LDA run on In5Ga2As2Sb5 (R3m, No. 160), neutral V_{In} center (site 4 of 5), supercell of 42 atoms finished: DOS within ~0.4 eV of EF = 0.220 states/eV per atom